Calculated properties

Cd2Sb2O7 (cadmium pyroantimonate) [Fd-3m]
functional: derived from a search for surface states (r2SCAN)
remark: a learned potential puts a cut that couldn't be used 0.14 J/m² lower
surface-to-bulk band gap ratio (semilocal DFT): 0.00 %

Ca2SiO4 [Pbam]
functional: derived from a search for surface states (r2SCAN)
remark: a learned potential puts a cut that couldn't be used 0.34 J/m² lower; the crystal distorts in a learned potential
surface-to-bulk band gap ratio (semilocal DFT): 37 %